Calculated properties

HSE06 hybrid DFT predicts that the V_O–C_O pair in alpha-Al2O3 (total magnetic moment 1 μB for q = +1 and 0 μB for q = 0, metastable configuration at q = +1) has a mass-weighted atomic displacement between the relaxed +1 and 0 charge states of 1.49 amu^½ Å and a max. atomic displacement, +1/0 of 0.14 Å.

RPBE//rev-vdW-DF2 gives SiBr3CH3* → SiBr2CH3* + Br* on the Mo/Si-terminated (110) surface of tetragonal MoSi2 (remark: not checked against measurements) a reaction energy for separately adsorbed reactants and products of -0.49 eV.

rev-vdW-DF2 predicts that SiHCl3 adsorbed on (112)-oriented, Si-terminated tetragonal WSi2 after prior adsorption of 8.0 Cl atoms/nm² (simulation cell of 1.24 nm² in the surface plane) (remark: the surface itself rearranges; the layer rearranges into a lower form than its reference; may include a further rebuilding of the surface) has a q_Bader(ads) of 0.01 e, a work function shift upon adsorption of 0.17 eV and a wavenumber of the stiffest harmonic adsorbate mode of 2227 cm⁻¹.

r2SCAN meta-GGA predicts that an O atom (bonded to 2 Ga and 1 Zn; 3.43 Å from the defect) at an O vacancy holding one H (charge +1; as H on metal; the missing O was bonded to 2 In and 1 Ga; nearest metals In at 1.9 Å, In at 2.1 Å, Ga at 2.8 Å, Zn at 3.3 Å and Ga at 3.4 Å) in a-InGaZnO (In:Ga:Zn = 1:3:2) (remark: not checked against measurements; a learned potential made the glass; without the cell's charged background, about 0.2 eV higher per unit of positive charge; with the core hole its sign may differ) has an initial-state O 1s core-level binding energy shift relative to the O average in the defect-free film of 0.09 eV and an initial-state O 1s core-level binding energy shift relative to the same atom in the defect-free structure of 0.04 eV.

transition-state theory on RPBE//r²SCAN+rVV10 gives the etch step (*O)SiF3 + CH3F(g) → *OCH3 + SiF4(g) (CH3F breaking the last Si-O back bond; once the site has reacted with 1 HF) on low-quartz SiO2 (0001) surface covered with geminal silanols at 9.7 OH groups per nm² (periodic slab with a lateral area of 1.44 nm²) (remark: r2SCAN+rVV10 missed its lab check on barriers; other bonds change too) a log₁₀ of the barrier-crossing rate (s⁻¹ per free site) from the gas phase at 25 °C and 1 Torr of -77.9, a log₁₀ of the barrier-crossing rate (s⁻¹ per free site) from the gas phase at 250 °C and 1 Torr of -44.0 and a log₁₀ of the barrier-crossing rate (s⁻¹ per free site) from the gas phase at 600 °C and 1 Torr of -25.8.

r2SCAN meta-GGA predicts that K diffusing by the vacancy mechanism in WC (P-6m2) (occupying the W lattice site, associated with a missing W atom) has a net Bader charge of the K atom in the transition state of 0.56 e, a m_K at the TS of 0 μB, a relaxation volume ΔV_rel at the transition state of 9.0 Å^3, a nearest potassium-carbon distance at the transition state of 2.39 Å and a nearest potassium-tungsten distance at the transition state of 2.75 Å.

HSE06 hybrid DFT gives the N_i–Mn_Ga pair in hexagonal GaN (charge 0, spin 5/2, about C1 symmetry, nucleus: Ga with 4 N at 1.92 to 1.96 Å, 3.13 Å from the atom with the most spin) (remark: a state with opposed spins is lower; not HSE06's ground state) a Voronoi atomic spin population ρ of 0.009 electrons, a PAW-sphere s spin population of the atom of 0.003 electrons, a p-orbital spin population in the atom's PAW sphere of 0.003 electrons and a d-projected spin magnetization within the atom's PAW sphere of 0.002 electrons.

DFT (PBEsol) predicts that the band of the bend of OH bonded to Al and Hf (the higher in wavenumber of 2 such; one mode per cell) at the reacting site after the step O-H* + HfCl4 → O-HfCl3* + HCl on OH/H-terminated AlN(10-10) (one OH on each surface Al, one H on each surface N) (lateral cell size 0.9 nm²) (remark: not checked against measurements; the product may have lower forms; rough, from few k-points) has an infrared band strength per cell, summed over the two in-plane axes of 330 km/mol.

r²SCAN+rVV10 predicts that a gain peak (mostly the Si-H stretch of SiH bonded to three Si) in the infrared difference spectrum (after less before, reacting groups only, field normal to the surface, 20 cm-1 line width) of the step N-H* + Hf(NEtMe)4 → N-Hf(NEtMe)3* + HNEtMe on Si(100)-(2×1) with 0.5 ML NH2 and 0.5 ML H (one of each on every dimer, NH2 all on one side of the row) (lateral cell size 1.2 nm²) (remark: not checked against measurements; the product may have lower forms) has a height-matched single-line IR intensity gained per simulation cell of 7.4 km/mol.

DD-PBE0 predicts that amorphous gallium zinc oxide (Ga:Zn = 2:1 in atomic ratio) with interstitial chlorine (mean over sites, EF = Ec, versus ½Cl2) (remark: a learned potential made the glass; not checked against measurements) has a ΔEf (charge -1) of -1.95 eV.

r2SCAN meta-GGA predicts that an In atom (bonded to 5 O; 2.59 Å from the defect) at interstitial H (charge -1; as a hydroxyl; nearest metals Zn at 2.3 Å, Zn at 2.3 Å, Zn at 2.5 Å, Zn at 2.5 Å and In at 2.6 Å) in a-In-Zn-O (cation ratio In:Zn = 1:5) (remark: such values missed their lab check, which had only other elements; a learned potential made the glass; it may ionize in a larger cell; metals trap two of the electrons, and in HSE06 such forms are almost never as stable as charge +1) has a C_Q (e²qQ/h) of ¹¹⁵In of -279 MHz and an electric-field-gradient (EFG) asymmetry η of 0.40.

HSE06 hybrid DFT predicts that the Os_Ga defect in monoclinic Ga2O3 (charge +1, spin 1, on the Ga site with 6 O at a mean 2.00 Å, about Cs symmetry, nucleus: O with 3 Ga at 1.90 to 2.17 Å and 1 Os at 1.98 Å, 1.98 Å from the atom with the most spin) has an a_iso(¹⁷O) of -0.52 MHz, an axial component of the ¹⁷O hyperfine tensor, (A∥ − A_iso)/2 of 3.45 MHz, a ¹⁷O NQCC of -2.55 MHz, an EFG asymmetry (Vxx − Vyy)/Vzz of 0.83, a Voronoi atomic spin population ρ of 0.082 electrons and a p-orbital spin population in the atom's PAW sphere of 0.035 electrons.